Relaxed structures from a DFT study of the reaction N-H* + Zr(MeCp)2Me(OMe) → N-Zr(MeCp)2(OMe)* + CH4 (first ligand exchange) on β-Si3N4(0001) with 6.0 NH2 and 6.0 NH per nm²

They can include metastable forms, forms that only their symmetry keeps from distorting, and reference structures, such as a clean host or a free molecule. Many lattices were held, and may come from another functional. Learned potentials proposed many of the starting structures, and made any amorphous part.

A slab (14 C, 65 H, 69 N, 1 O, 45 Si and 1 Zr atoms), relaxed in r2SCAN+rVV10 with the first 60 atoms held:
195
Lattice="13.1581 0 0 -6.5791 11.3953 0 0 0 30" pbc="T T F"
H 10.907 0.976 6
H 6.859 1.361 6
H 1.971 1.461 6
H 4.328 4.775 6
H 0.28 5.159 6
H 8.55 5.26 6
H -2.251 8.573 6
H 6.859 8.958 6
H 1.971 9.058 6
H 4.546 1.866 6.36
H -0.657 2.727 6.36
H 9.269 3.005 6.359
H -2.033 5.664 6.36
H 5.922 6.525 6.36
H 2.689 6.803 6.359
H 4.546 9.463 6.36
H -0.657 10.323 6.36
H -3.89 10.602 6.359
N 8.772 0 7.197
Si 10.487 0.212 7.197
Si 7.731 1.379 7.197
Si 1.52 2.207 7.197
N -0.203 2.392 7.197
N 4.609 2.426 7.197
N 8.752 2.779 7.197
N 2.193 3.798 7.197
Si 3.908 4.011 7.197
Si 1.152 5.177 7.197
Si 8.099 6.006 7.197
N -1.97 6.225 7.197
N 6.376 6.191 7.197
N 2.173 6.577 7.197
N -4.386 7.597 7.197
Si -2.672 7.809 7.197
Si 7.731 8.975 7.197
Si 1.52 9.804 7.197
N -0.203 9.989 7.197
N 4.609 10.023 7.197
N -4.406 10.375 7.197
N 4.386 0 8.649
N 10.985 1.02 8.649
N 1.97 1.372 8.649
N 6.783 1.406 8.649
Si 5.059 1.591 8.649
Si -1.152 2.42 8.649
Si 9.251 3.586 8.649
N -2.193 3.799 8.649
N 4.406 4.818 8.649
N 0.203 5.205 8.649
N 8.549 5.171 8.649
Si -1.52 5.389 8.649
Si 5.427 6.218 8.649
Si 2.672 7.384 8.649
N 4.386 7.597 8.649
N -2.173 8.617 8.649
N 1.97 8.969 8.649
N 6.782 9.003 8.649
Si 5.059 9.188 8.649
Si -1.152 10.017 8.649
Si -3.908 11.183 8.649
N 8.772 -0.001 10.131
Si 10.493 0.2 10.101
Si 7.738 1.389 10.101
Si 1.506 2.207 10.102
N -0.219 2.391 10.094
N 4.617 2.413 10.094
N 8.76 2.79 10.092
N 2.193 3.798 10.13
Si 3.914 3.999 10.101
Si 1.16 5.189 10.101
Si 8.086 6.007 10.099
N -1.961 6.212 10.094
N 6.361 6.189 10.094
N 2.183 6.591 10.095
N -4.386 7.597 10.129
Si -2.665 7.797 10.101
Si 7.738 8.988 10.101
Si 1.505 9.804 10.101
N -0.22 9.989 10.095
N 4.618 10.009 10.094
N -4.399 10.39 10.095
N 8.535 5.173 11.549
N 4.382 0 11.649
N 10.99 1.002 11.555
N 1.951 1.376 11.556
N 6.792 1.419 11.554
Si 5.072 1.587 11.556
Si -1.162 2.408 11.557
Si 9.248 3.6 11.552
N -2.192 3.798 11.648
N 4.412 4.802 11.556
N 0.217 5.218 11.555
Si -1.503 5.386 11.555
Si 5.421 6.205 11.559
Si 2.67 7.399 11.556
N -2.168 8.6 11.555
N 1.952 8.972 11.556
N 6.796 9.015 11.554
Si 5.077 9.184 11.556
Si -1.166 10.007 11.555
Si -3.916 11.197 11.559
N 4.39 7.596 11.653
N -0.158 2.417 12.94
N 4.56 2.452 12.939
N 8.752 2.722 12.932
N 6.429 6.208 12.942
N -2.009 6.253 12.937
N 2.177 6.522 12.938
N -0.162 10.017 12.937
N 4.552 10.05 12.936
N -4.41 10.319 12.94
Si 10.471 0.231 13.016
Si 7.719 1.363 13.016
Si 1.537 2.207 13.02
Si 3.895 4.024 13.016
Si 1.145 5.161 13.018
Si 8.126 6.002 13.012
Si -2.678 7.824 13.019
Si 7.724 8.952 13.019
Si 1.532 9.808 13.015
N 8.768 0.001 13.181
N 2.192 3.799 13.179
N -4.381 7.592 13.18
H 4.131 1.819 13.616
H 9.514 2.674 13.61
H -0.498 3.096 13.622
H -2.437 5.617 13.612
H 2.937 6.469 13.618
H 6.107 6.92 13.604
H 4.108 9.411 13.598
H -3.658 10.284 13.629
H -0.5 10.698 13.619
N 10.907 1.138 14.421
N 6.718 1.295 14.422
N 2.108 1.379 14.425
N 4.338 4.93 14.424
N 0.145 5.095 14.426
N 8.716 5.162 14.402
N -2.244 8.725 14.428
N 6.692 8.86 14.395
N 2.09 8.97 14.419
H 5.323 5.134 14.534
H 1.784 8.012 14.529
H 6.007 9.599 14.482
H 1.778 0.433 14.567
H 11.885 1.338 14.578
H 6.041 2.033 14.553
H 8.403 4.212 14.552
H -0.531 5.837 14.555
H -1.265 8.93 14.575
H 10.436 0.861 15.272
H 7.204 1.071 15.28
H 2.014 1.909 15.282
H 3.934 4.579 15.284
H 0.634 4.878 15.284
H 8.719 5.7 15.257
H -2.698 8.425 15.281
H 7.123 8.662 15.29
H 2.013 9.49 15.284
H 6.733 6.349 15.986
H 4.249 10.107 16.012
H 4.062 7.38 16.18
H 6.632 11.118 16.167
H 2.452 7.389 16.897
H -4.949 10.763 16.895
C 6.789 6.516 17.069
C 3.52 7.493 17.121
C 4.115 10.014 17.083
C -5.989 11.039 17.119
H 7.78 6.189 17.423
O 6.567 7.858 17.359
H 6.037 5.874 17.546
H 0.608 0.644 17.57
H -3.915 8.127 17.664
H 11.107 0.685 17.829
H 3.795 6.669 17.785
C 3.795 8.815 17.756
C 4.268 11.052 18.042
H -2.932 9.458 18.281
Zr 6.204 9.44 18.44
C -3.533 8.596 18.578
H -2.871 7.875 19.066
C 3.803 9.104 19.145
C 4.062 10.492 19.317
C -4.647 9.01 19.487
H -4.49 11.226 19.48
C -5.002 10.339 19.826
H 3.591 8.393 19.934
H 7.575 7.074 20.062
C 7.591 8.154 20.139
H 4.109 11.016 20.261
C 7.025 10.306 20.672
C 6.671 8.947 20.863
H 6.529 11.163 21.105
H 5.853 8.58 21.468

A slab (14 C, 65 H, 69 N, 1 O, 45 Si and 1 Zr atoms), relaxed in r2SCAN+rVV10 with the first 60 atoms held:
195
Lattice="13.1581 0 0 -6.5791 11.3953 0 0 0 30" pbc="T T F"
H 10.907 0.976 6
H 6.859 1.361 6
H 1.971 1.461 6
H 4.328 4.775 6
H 0.28 5.159 6
H 8.55 5.26 6
H -2.251 8.573 6
H 6.859 8.958 6
H 1.971 9.058 6
H 4.546 1.866 6.36
H -0.657 2.727 6.36
H 9.269 3.005 6.359
H -2.033 5.664 6.36
H 5.922 6.525 6.36
H 2.689 6.803 6.359
H 4.546 9.463 6.36
H -0.657 10.323 6.36
H -3.89 10.602 6.359
N 8.772 0 7.197
Si 10.487 0.212 7.197
Si 7.731 1.379 7.197
Si 1.52 2.207 7.197
N -0.203 2.392 7.197
N 4.609 2.426 7.197
N 8.752 2.779 7.197
N 2.193 3.798 7.197
Si 3.908 4.011 7.197
Si 1.152 5.177 7.197
Si 8.099 6.006 7.197
N -1.97 6.225 7.197
N 6.376 6.191 7.197
N 2.173 6.577 7.197
N -4.386 7.597 7.197
Si -2.672 7.809 7.197
Si 7.731 8.975 7.197
Si 1.52 9.804 7.197
N -0.203 9.989 7.197
N 4.609 10.023 7.197
N -4.406 10.375 7.197
N 4.386 0 8.649
N 10.985 1.02 8.649
N 1.97 1.372 8.649
N 6.783 1.406 8.649
Si 5.059 1.591 8.649
Si -1.152 2.42 8.649
Si 9.251 3.586 8.649
N -2.193 3.799 8.649
N 4.406 4.818 8.649
N 0.203 5.205 8.649
N 8.549 5.171 8.649
Si -1.52 5.389 8.649
Si 5.427 6.218 8.649
Si 2.672 7.384 8.649
N 4.386 7.597 8.649
N -2.173 8.617 8.649
N 1.97 8.969 8.649
N 6.782 9.003 8.649
Si 5.059 9.188 8.649
Si -1.152 10.017 8.649
Si -3.908 11.183 8.649
N 8.775 0 10.132
Si 10.498 0.196 10.1
Si 7.739 1.392 10.1
Si 1.506 2.207 10.103
N -0.218 2.391 10.093
N 4.618 2.418 10.091
N 8.757 2.794 10.091
N 2.194 3.799 10.135
Si 3.915 4.002 10.102
Si 1.158 5.189 10.102
Si 8.084 6.008 10.104
N -1.966 6.209 10.091
N 6.359 6.197 10.096
N 2.18 6.59 10.092
N 8.77 7.598 10.141
Si -2.667 7.796 10.099
Si 7.733 8.99 10.127
Si 1.505 9.807 10.096
N -0.217 9.994 10.084
N 4.629 10.009 10.097
N -4.403 10.391 10.096
Si 5.075 1.59 11.549
Si -1.51 5.375 11.549
Si 2.667 7.402 11.549
N -2.156 8.595 11.547
Si -1.174 10.016 11.532
N 4.381 0.008 11.625
N 11 0.993 11.554
N 1.943 1.374 11.56
N 6.795 1.43 11.553
Si -1.163 2.405 11.552
Si 9.242 3.605 11.551
N 10.962 3.79 11.634
N 4.418 4.804 11.558
N 0.213 5.22 11.556
N 8.521 5.177 11.561
Si 5.414 6.219 11.557
N 4.384 7.607 11.645
N 1.942 8.971 11.55
N 6.813 9.036 11.611
Si 5.094 9.188 11.562
Si -3.915 11.199 11.556
N -0.161 2.43 12.936
N 4.553 2.444 12.933
N 8.769 2.714 12.926
N -2.053 6.218 12.925
N 6.419 6.265 12.935
N 2.186 6.512 12.928
N 4.537 10.037 12.941
N -0.158 10.089 12.896
N -4.36 10.318 12.947
Si 10.472 0.23 13.014
Si 7.726 1.367 13.014
Si 1.531 2.206 13.024
Si 3.9 4.022 13.016
Si 1.145 5.157 13.016
Si 8.11 6.019 13.026
Si -2.671 7.813 13.009
Si 1.518 9.82 12.996
Si 7.739 8.982 13.123
N 8.771 0 13.185
N 2.195 3.795 13.19
N -4.372 7.601 13.222
H 4.036 9.383 13.542
H 4.121 1.806 13.605
H 9.534 2.659 13.602
H -0.499 3.115 13.613
H -2.486 5.586 13.6
H 2.949 6.455 13.604
H 6.065 6.9 13.649
H -3.599 10.319 13.624
H -0.489 10.784 13.568
H -1.088 8.981 14.214
N 10.905 1.155 14.403
N 6.721 1.315 14.419
N 2.076 1.363 14.43
H 8.302 4.154 14.408
N 4.36 4.919 14.418
N 0.139 5.106 14.419
N 8.591 5.126 14.423
H 1.702 7.969 14.434
N -2.054 8.697 14.351
N 2.001 8.936 14.394
H 6.014 9.678 14.358
H 11.884 1.371 14.538
H 6.052 2.066 14.524
H 5.339 5.154 14.531
H -0.556 5.834 14.521
H 1.741 0.417 14.569
N 6.816 9.083 14.587
H -2.151 8.227 15.238
H 10.457 0.859 15.26
H 7.21 1.128 15.285
H 2.04 1.903 15.285
H 3.972 4.563 15.282
H 0.623 4.921 15.288
H 8.248 5.582 15.264
H 1.841 9.412 15.272
H 4.032 9.614 15.362
H -3.263 6.679 15.782
H -3.481 9.658 15.755
H 3.783 6.812 15.898
H 4.36 2.314 16.183
C 4.413 9.557 16.365
O 6.678 6.723 16.592
H 11.972 0.15 16.674
H 6.522 4.679 16.684
Zr 6.808 8.701 16.685
C -3.91 9.385 16.708
C -3.163 6.868 16.85
C 3.53 7.184 16.893
H 2.448 7.358 16.919
H -2.092 6.924 17.086
C 5.115 10.575 17.061
C 4.051 2.494 17.212
H 3.163 3.13 17.223
C 4.263 8.442 17.214
C 6.61 5.553 17.345
C -3.866 8.104 17.308
H 9.606 5.987 17.366
H -4.771 11.32 17.416
H 3.753 6.399 17.62
C -4.589 10.268 17.591
H 3.822 1.542 17.689
H 4.854 2.989 17.757
H 7.509 5.416 17.966
H 5.741 5.553 18.019
C 4.91 8.762 18.436
C 5.39 10.091 18.352
C -4.537 8.202 18.553
C -4.943 9.533 18.744
H 5.876 10.647 19.136
H 8.479 7.386 19.251
H 4.983 8.11 19.299
H -5.439 9.911 19.624

A slab (14 C, 65 H, 69 N, 1 O, 45 Si and 1 Zr atoms), relaxed in r2SCAN+rVV10 with the first 60 atoms held:
195
Lattice="13.1581 0 0 -6.5791 11.3953 0 0 0 30" pbc="T T F"
H 10.907 0.976 6
H 6.859 1.361 6
H 1.971 1.461 6
H 4.328 4.775 6
H 0.28 5.159 6
H 8.55 5.26 6
H -2.251 8.573 6
H 6.859 8.958 6
H 1.971 9.058 6
H 4.546 1.866 6.36
H -0.657 2.727 6.36
H 9.269 3.005 6.359
H -2.033 5.664 6.36
H 5.922 6.525 6.36
H 2.689 6.803 6.359
H 4.546 9.463 6.36
H -0.657 10.323 6.36
H -3.89 10.602 6.359
N 8.772 0 7.197
Si 10.487 0.212 7.197
Si 7.731 1.379 7.197
Si 1.52 2.207 7.197
N -0.203 2.392 7.197
N 4.609 2.426 7.197
N 8.752 2.779 7.197
N 2.193 3.798 7.197
Si 3.908 4.011 7.197
Si 1.152 5.177 7.197
Si 8.099 6.006 7.197
N -1.97 6.225 7.197
N 6.376 6.191 7.197
N 2.173 6.577 7.197
N -4.386 7.597 7.197
Si -2.672 7.809 7.197
Si 7.731 8.975 7.197
Si 1.52 9.804 7.197
N -0.203 9.989 7.197
N 4.609 10.023 7.197
N -4.406 10.375 7.197
N 4.386 0 8.649
N 10.985 1.02 8.649
N 1.97 1.372 8.649
N 6.783 1.406 8.649
Si 5.059 1.591 8.649
Si -1.152 2.42 8.649
Si 9.251 3.586 8.649
N -2.193 3.799 8.649
N 4.406 4.818 8.649
N 0.203 5.205 8.649
N 8.549 5.171 8.649
Si -1.52 5.389 8.649
Si 5.427 6.218 8.649
Si 2.672 7.384 8.649
N 4.386 7.597 8.649
N -2.173 8.617 8.649
N 1.97 8.969 8.649
N 6.782 9.003 8.649
Si 5.059 9.188 8.649
Si -1.152 10.017 8.649
Si -3.908 11.183 8.649
N 8.773 -0.001 10.13
Si 10.494 0.2 10.101
Si 7.738 1.39 10.101
Si 1.505 2.208 10.101
N -0.22 2.392 10.095
N 4.615 2.413 10.092
N 8.76 2.792 10.093
N 2.192 3.799 10.132
Si 3.913 3.999 10.101
Si 1.159 5.19 10.101
Si 8.086 6.006 10.102
N -1.962 6.211 10.095
N 6.361 6.19 10.094
N 2.181 6.591 10.094
N -4.386 7.597 10.132
Si -2.665 7.797 10.102
Si 7.738 8.988 10.101
Si 1.506 9.805 10.102
N -0.219 9.988 10.095
N 4.618 10.009 10.094
N -4.399 10.39 10.095
N 4.384 0 11.647
N 10.993 0.999 11.554
N 1.95 1.376 11.556
N 6.792 1.42 11.551
Si 5.074 1.587 11.553
Si -1.164 2.406 11.557
Si 9.244 3.598 11.556
N 4.411 4.804 11.554
N 0.215 5.221 11.557
N 8.533 5.173 11.556
Si -1.506 5.384 11.556
Si 5.418 6.207 11.555
Si 2.67 7.402 11.554
N 4.389 7.598 11.647
N -2.168 8.598 11.557
N 1.952 8.972 11.557
N 6.795 9.019 11.556
Si 5.075 9.186 11.557
Si -1.164 10.006 11.556
Si -3.913 11.198 11.557
N 10.964 3.796 11.65
N -0.152 2.433 12.936
N 4.556 2.454 12.93
N 8.746 2.724 12.938
N -2.018 6.247 12.939
N 6.423 6.217 12.937
N 2.182 6.527 12.937
N -0.162 10.015 12.94
N 4.553 10.048 12.938
N -4.403 10.319 12.941
Si 10.467 0.227 13.018
Si 7.713 1.362 13.019
Si 1.542 2.216 13.015
Si 3.899 4.028 13.016
Si 1.148 5.169 13.015
Si 8.117 6.004 13.018
Si -2.681 7.822 13.018
Si 7.725 8.956 13.017
Si 1.532 9.806 13.019
N 8.764 0 13.178
N 2.194 3.806 13.183
N -4.385 7.593 13.183
H 4.137 1.821 13.613
H 9.513 2.66 13.61
H -0.483 3.129 13.606
H -2.445 5.615 13.618
H 2.945 6.471 13.614
H 6.087 6.904 13.615
H 4.122 9.412 13.611
H -3.638 10.261 13.615
H -0.491 10.714 13.61
N 10.92 1.148 14.392
N 6.699 1.281 14.408
N 2.112 1.38 14.416
N 4.341 4.929 14.423
N 0.147 5.113 14.427
N 8.678 5.168 14.428
N -2.242 8.724 14.426
N 6.709 8.879 14.412
N 2.092 8.975 14.431
H 1.824 0.418 14.533
H 11.89 1.413 14.484
H 6.022 2.018 14.546
H 8.365 4.212 14.544
H -0.521 5.866 14.532
H 1.792 8.014 14.536
H -1.265 8.953 14.547
H 6.034 9.622 14.527
H 5.322 5.14 14.55
H 7.159 1.015 15.27
H 10.488 0.965 15.286
H 2.046 1.9 15.281
H 3.918 4.599 15.281
H 0.668 4.962 15.282
H 8.579 5.696 15.286
H -2.66 8.391 15.285
H 7.18 8.667 15.282
H 1.949 9.499 15.287
H -1.916 3.529 15.991
H 0.017 0.227 16.101
H -0.342 2.76 16.238
H 4.411 9.995 16.203
H 8.809 0.005 16.298
C -1.268 3.066 16.745
H -5.426 10.553 16.925
H 8.031 1.374 17.116
C -6.239 11.271 17.083
C 8.514 0.402 17.279
O 11.258 1.971 17.332
C 4.636 10.058 17.261
H -1.01 3.824 17.5
H 0.756 0.727 17.63
H 1.185 11.119 17.702
H 8.315 3.606 17.821
C 5.787 10.646 17.827
H 9.82 4.432 18.233
H 2.864 9.067 18.186
C 3.813 9.569 18.312
Zr 10.393 0.733 18.547
C 8.935 3.95 18.654
H 8.363 4.713 19.194
C 5.651 10.562 19.237
C 4.447 9.863 19.532
H 7.478 1.566 19.596
C 9.313 2.824 19.56
C 8.493 1.729 19.93
H 6.375 10.918 19.96
H -1.741 3.3 20.102
C 10.56 2.646 20.206
H 4.076 9.625 20.519
C 9.226 0.885 20.797
C 10.513 1.451 20.964
H 2.288 11.365 21.247
H 11.314 1.047 21.567

A slab (14 C, 65 H, 69 N, 1 O, 45 Si and 1 Zr atoms), relaxed in r2SCAN+rVV10 with the first 60 atoms held:
195
Lattice="13.1581 0 0 -6.5791 11.3953 0 0 0 30" pbc="T T F"
H 10.907 0.976 6
H 6.859 1.361 6
H 1.971 1.461 6
H 4.328 4.775 6
H 0.28 5.159 6
H 8.55 5.26 6
H -2.251 8.573 6
H 6.859 8.958 6
H 1.971 9.058 6
H 4.546 1.866 6.36
H -0.657 2.727 6.36
H 9.269 3.005 6.359
H -2.033 5.664 6.36
H 5.922 6.525 6.36
H 2.689 6.803 6.359
H 4.546 9.463 6.36
H -0.657 10.323 6.36
H -3.89 10.602 6.359
N 8.772 0 7.197
Si 10.487 0.212 7.197
Si 7.731 1.379 7.197
Si 1.52 2.207 7.197
N -0.203 2.392 7.197
N 4.609 2.426 7.197
N 8.752 2.779 7.197
N 2.193 3.798 7.197
Si 3.908 4.011 7.197
Si 1.152 5.177 7.197
Si 8.099 6.006 7.197
N -1.97 6.225 7.197
N 6.376 6.191 7.197
N 2.173 6.577 7.197
N -4.386 7.597 7.197
Si -2.672 7.809 7.197
Si 7.731 8.975 7.197
Si 1.52 9.804 7.197
N -0.203 9.989 7.197
N 4.609 10.023 7.197
N -4.406 10.375 7.197
N 4.386 0 8.649
N 10.985 1.02 8.649
N 1.97 1.372 8.649
N 6.783 1.406 8.649
Si 5.059 1.591 8.649
Si -1.152 2.42 8.649
Si 9.251 3.586 8.649
N -2.193 3.799 8.649
N 4.406 4.818 8.649
N 0.203 5.205 8.649
N 8.549 5.171 8.649
Si -1.52 5.389 8.649
Si 5.427 6.218 8.649
Si 2.672 7.384 8.649
N 4.386 7.597 8.649
N -2.173 8.617 8.649
N 1.97 8.969 8.649
N 6.782 9.003 8.649
Si 5.059 9.188 8.649
Si -1.152 10.017 8.649
Si -3.908 11.183 8.649
N 8.773 0 10.131
Si 10.494 0.199 10.102
Si 7.739 1.39 10.101
Si 1.506 2.208 10.101
N -0.219 2.39 10.094
N 4.617 2.412 10.093
N 8.76 2.792 10.094
N 2.193 3.798 10.13
Si 3.915 3.998 10.101
Si 1.16 5.189 10.1
Si 8.085 6.007 10.101
N -1.962 6.212 10.094
N 6.36 6.19 10.094
N 2.18 6.591 10.094
N -4.386 7.598 10.132
Si -2.665 7.798 10.102
Si 7.737 8.988 10.102
Si 1.506 9.804 10.102
N -0.219 9.989 10.094
N 4.618 10.009 10.095
N -4.399 10.39 10.095
N 4.386 0.001 11.645
N 10.993 1.001 11.556
N 1.952 1.376 11.556
N 6.795 1.422 11.555
Si 5.075 1.588 11.554
Si -1.161 2.407 11.556
Si 9.248 3.603 11.554
N -2.191 3.797 11.646
N 4.414 4.797 11.554
N 0.216 5.218 11.554
N 8.534 5.176 11.555
Si -1.504 5.384 11.554
Si 5.415 6.204 11.556
Si 2.666 7.4 11.555
N 4.385 7.595 11.648
N -2.165 8.599 11.556
N 1.95 8.973 11.556
N 6.795 9.019 11.558
Si 5.074 9.183 11.557
Si -1.163 10.007 11.554
Si -3.912 11.199 11.556
N -0.155 2.421 12.937
N 4.563 2.45 12.934
N 8.758 2.728 12.937
N -2.018 6.247 12.936
N 6.427 6.223 12.934
N 2.177 6.518 12.935
N -0.16 10.028 12.937
N 4.554 10.045 12.939
N -4.401 10.321 12.939
Si 10.475 0.226 13.018
Si 7.725 1.369 13.017
Si 1.54 2.21 13.019
Si 3.901 4.023 13.021
Si 1.145 5.159 13.015
Si 8.119 6.008 13.017
Si -2.68 7.821 13.017
Si 7.726 8.96 13.019
Si 1.536 9.809 13.019
N 8.77 0.005 13.182
N 2.195 3.799 13.181
N -4.384 7.598 13.185
H 4.148 1.818 13.62
H 9.519 2.676 13.616
H -0.492 3.105 13.616
H -2.44 5.614 13.617
H 2.944 6.462 13.608
H 6.084 6.897 13.619
H 4.111 9.413 13.61
H -3.643 10.279 13.621
H -0.495 10.723 13.606
N 10.925 1.129 14.422
N 6.723 1.309 14.426
N 2.102 1.377 14.424
N 4.349 4.919 14.412
N 0.137 5.084 14.419
N 8.68 5.176 14.426
N -2.224 8.715 14.426
N 6.718 8.901 14.427
N 2.093 8.966 14.414
H 11.907 1.34 14.539
H 6.056 2.061 14.545
H -0.529 5.835 14.547
H 1.816 7.994 14.478
H -1.237 8.913 14.53
H 6.05 9.657 14.52
H 1.784 0.428 14.565
H 8.372 4.221 14.552
H 5.312 5.164 14.58
H 10.509 0.797 15.282
H 7.232 1.129 15.283
H 2.059 1.919 15.278
H 3.805 4.83 15.257
H 0.643 4.89 15.273
H 8.598 5.71 15.282
H -2.623 8.363 15.287
H 7.226 8.754 15.291
H 1.923 9.43 15.3
H -0.279 10.326 15.989
H 3.445 7.211 16.062
H 1.965 6.31 16.435
H 4.4 9.638 16.411
H -0.445 7.163 16.822
H 9.029 0.237 16.872
C 2.863 6.765 16.875
C -0.144 10.14 17.062
H 3.462 5.96 17.318
O 1.064 9.475 17.293
H -1.004 9.555 17.417
C 4.304 9.598 17.49
H -0.849 5.611 17.553
H -0.158 11.113 17.572
H 10.292 1.194 17.665
C 9.552 0.401 17.819
C -0.776 6.683 17.751
H -1.78 7.054 17.971
H 5.354 7.696 17.995
C 4.798 8.562 18.327
C 3.625 10.54 18.293
Zr 2.251 8.36 18.39
H 8.821 0.769 18.543
H 1.568 5.242 18.784
C 0.16 6.958 18.887
C 1.275 6.167 19.259
C 4.406 8.847 19.648
C 3.652 10.055 19.624
H -0.588 8.88 19.73
C 0.135 8.075 19.76
C 1.938 6.792 20.339
H 4.623 8.252 20.524
H 3.218 10.554 20.481
C 1.23 7.981 20.649
H 2.816 6.421 20.848
H 1.473 8.681 21.437

A slab (14 C, 65 H, 69 N, 1 O, 45 Si and 1 Zr atoms), relaxed in r2SCAN+rVV10 with the first 60 atoms held:
195
Lattice="13.1581 0 0 -6.5791 11.3953 0 0 0 30" pbc="T T F"
H 10.907 0.976 6
H 6.859 1.361 6
H 1.971 1.461 6
H 4.328 4.775 6
H 0.28 5.159 6
H 8.55 5.26 6
H -2.251 8.573 6
H 6.859 8.958 6
H 1.971 9.058 6
H 4.546 1.866 6.36
H -0.657 2.727 6.36
H 9.269 3.005 6.359
H -2.033 5.664 6.36
H 5.922 6.525 6.36
H 2.689 6.803 6.359
H 4.546 9.463 6.36
H -0.657 10.323 6.36
H -3.89 10.602 6.359
N 8.772 0 7.197
Si 10.487 0.212 7.197
Si 7.731 1.379 7.197
Si 1.52 2.207 7.197
N -0.203 2.392 7.197
N 4.609 2.426 7.197
N 8.752 2.779 7.197
N 2.193 3.798 7.197
Si 3.908 4.011 7.197
Si 1.152 5.177 7.197
Si 8.099 6.006 7.197
N -1.97 6.225 7.197
N 6.376 6.191 7.197
N 2.173 6.577 7.197
N -4.386 7.597 7.197
Si -2.672 7.809 7.197
Si 7.731 8.975 7.197
Si 1.52 9.804 7.197
N -0.203 9.989 7.197
N 4.609 10.023 7.197
N -4.406 10.375 7.197
N 4.386 0 8.649
N 10.985 1.02 8.649
N 1.97 1.372 8.649
N 6.783 1.406 8.649
Si 5.059 1.591 8.649
Si -1.152 2.42 8.649
Si 9.251 3.586 8.649
N -2.193 3.799 8.649
N 4.406 4.818 8.649
N 0.203 5.205 8.649
N 8.549 5.171 8.649
Si -1.52 5.389 8.649
Si 5.427 6.218 8.649
Si 2.672 7.384 8.649
N 4.386 7.597 8.649
N -2.173 8.617 8.649
N 1.97 8.969 8.649
N 6.782 9.003 8.649
Si 5.059 9.188 8.649
Si -1.152 10.017 8.649
Si -3.908 11.183 8.649
N 8.773 0 10.133
Si 10.494 0.2 10.101
Si 7.738 1.39 10.102
Si 1.506 2.209 10.101
N -0.219 2.392 10.093
N 4.618 2.413 10.093
N 8.76 2.792 10.095
N 2.193 3.799 10.129
Si 3.915 3.998 10.101
Si 1.159 5.189 10.101
Si 8.085 6.006 10.101
N -1.962 6.212 10.094
N 6.36 6.19 10.094
N 2.18 6.591 10.093
N -4.386 7.597 10.131
Si -2.665 7.797 10.1
Si 7.738 8.988 10.102
Si 1.506 9.804 10.103
N -0.219 9.99 10.094
N 4.617 10.009 10.094
N -4.399 10.39 10.094
N 4.384 0.001 11.645
N 10.994 1.001 11.555
N 1.951 1.377 11.555
N 6.795 1.42 11.558
Si 5.075 1.588 11.555
Si -1.161 2.409 11.555
Si 9.248 3.601 11.556
N -2.192 3.799 11.647
N 4.415 4.797 11.555
N 0.216 5.22 11.556
N 8.532 5.174 11.556
Si -1.504 5.386 11.556
Si 5.415 6.204 11.555
Si 2.667 7.4 11.553
N 4.386 7.595 11.645
N -2.167 8.601 11.554
N 1.949 8.973 11.559
N 6.793 9.019 11.556
Si 5.074 9.182 11.555
Si -1.164 10.008 11.555
Si -3.913 11.2 11.555
N -0.153 2.429 12.934
N 4.562 2.45 12.936
N 8.76 2.723 12.939
N 6.424 6.223 12.934
N -2.018 6.251 12.938
N 2.184 6.518 12.934
N -0.161 10.03 12.938
N 4.553 10.042 12.937
N -4.405 10.322 12.937
Si 10.477 0.225 13.017
Si 7.725 1.365 13.02
Si 1.541 2.212 13.018
Si 3.902 4.024 13.022
Si 1.148 5.161 13.017
Si 8.116 6.008 13.016
Si -2.685 7.824 13.012
Si 7.723 8.961 13.017
Si 1.533 9.807 13.024
N 8.772 0.001 13.19
N 2.196 3.801 13.182
N -4.387 7.597 13.18
H 4.139 1.818 13.618
H 9.523 2.669 13.616
H -0.491 3.111 13.615
H -2.44 5.618 13.619
H 2.955 6.454 13.601
H 6.083 6.9 13.618
H 4.111 9.405 13.604
H -3.646 10.276 13.618
H -0.495 10.72 13.612
N 10.943 1.133 14.411
N 6.72 1.306 14.428
N 2.101 1.378 14.423
N 4.347 4.927 14.412
N 0.147 5.099 14.427
N 8.676 5.175 14.424
N -2.244 8.735 14.412
N 6.72 8.899 14.429
N 2.08 8.951 14.418
H 11.929 1.344 14.498
H 6.042 2.052 14.529
H 8.369 4.218 14.544
H 1.807 7.976 14.462
H -1.264 8.959 14.52
H 6.059 9.659 14.536
H 1.784 0.427 14.56
H 5.313 5.17 14.572
H -0.519 5.851 14.551
H 10.569 0.779 15.281
H 7.234 1.164 15.289
H 2.05 1.916 15.278
H 3.826 4.804 15.268
H 0.658 4.911 15.28
H 8.587 5.704 15.282
H -2.652 8.401 15.275
H 7.236 8.748 15.287
H 1.894 9.397 15.311
H 4.146 9.683 16.01
H 3.476 7.122 16.149
H -0.262 10.299 16.438
H 8.824 0.151 16.467
H -0.653 8.581 16.664
H 2.269 6.095 16.949
C 3.157 6.72 17.117
C -0.186 9.454 17.137
C 4.272 9.791 17.08
H 9.782 1.375 17.317
C 9.263 0.416 17.433
O 1.146 9.182 17.45
H 3.957 6.068 17.489
H 5.667 8.122 17.568
H 0.018 6.282 17.764
C 5.062 8.951 17.909
C 3.617 10.741 17.895
H -0.764 9.703 18.038
H 8.443 0.568 18.14
Zr 2.622 8.455 18.506
C -0.275 6.436 18.808
H -1.127 7.118 18.815
H -0.612 5.471 19.196
C 4.89 9.371 19.242
C 3.974 10.459 19.239
H 2.404 5.395 19.452
C 0.85 6.978 19.631
C 2.102 6.352 19.854
H 5.354 8.937 20.117
H 3.639 11.015 20.105
C 0.871 8.21 20.328
H 0.067 8.935 20.34
C 2.886 7.189 20.681
H 3.887 6.979 21.029
C 2.123 8.346 20.973
H 2.436 9.178 21.588
